First-principles data

When the (010) face of monoclinic AgBi2S3Br (space group P21/m) (8.0 Å slab) is calculated with PBEsol, the ionization energy is 5.17 eV.

When a 2D slab of 2H-lanthanum dibromide (2L) is calculated with LDA, the work function is 4.31 eV.

When a neutral N-site vacancy (site 1 of 8) in monoclinic ZrGe2Si3N8 (space group Pm) (relative to the pure elements, supercell of 42 atoms) is calculated with MACE-MPA-0 (machine-learned potential), the formation energy is 3.03 eV.

We ran HSE06@PBE on neutral Ga on the In site (site 4 of 4) in trigonal In4GaAlN6 (space group P3m1) (cell size N_atoms = 36) and found that its calculated widest gap near the Fermi level is 1.393 eV and its calculated gap between filled and empty levels is 1.393 eV.

When an Al-for-Ni substitution (next to 6 Co, 4 Fe and 2 Ni) in orthorhombic Fe2Co3Ni3 (space group Fmmm) (8.33% Al-doped) is calculated with r2SCAN, the density of states within about 0.4 eV of the Fermi level is 0.654 states/eV per atom, the spin polarisation near the Fermi level is -57.40 %, the net spin moment of the cell is 50.1 μB and the largest spin moment on one atom is 2.963 μB.

We ran PBE on a neutral S-site vacancy (next to 6 Pb) in trigonal Pb2CdS2Se (space group P3m1) (cell size N_atoms = 24) and found that its calculated widest gap near the Fermi level is 0.438 eV and its calculated gap between filled and empty levels is 0.438 eV.

We ran PBEsol on a sheet of 1T-HfS2 (space group P-3m1) (2 layers) and found that its mean electron effective mass is 0.43 m_e.

We ran HSE06@PBE on a 2D slab of monoclinic InGa2Se3 (space group Cm) (2L) (remark: doubtful) and found that its electron affinity is 3.85 eV.